- HfSi6C3Ge4 [Cm, monoclinic]: SevenNet-0 (machine-learned potential) bulk modulus 112 GPa
- Ni2Ba3O6 [I4/mmm, tetragonal], -1.6% equibiaxial strain in (100): DFT-PBEsol calculated band gap 0.00 eV
- In3Ga3PAs5 [R3]: DFT-PBEsol volume 24.9 Å³ per atom
- Pd6Sc3Lu2Y [Immm, orthorhombic], +1% axial strain in the [001] direction: HISS calculated band gap 0.00 eV
- Si2H2Cl4 [P21/c, monoclinic]: evGW0@r2SCAN calculated smallest direct gap 7.722 eV
- CV2 [P-3m1, trigonal]: DFT-PBEsol bulk modulus 237 GPa
- Ta2TiNb2C5 [R3m, rhombohedral], pressure: 8 GPa: DFT-PBEsol density of states within about 0.2 eV of the Fermi level 0.299 states/eV per atom
- BiScNa2Se2S2 [P2/m, monoclinic]: DFT (LDA) (remark: doubtful: it includes the strain energy of another functional's geometry) energy of formation -1.34 eV per atom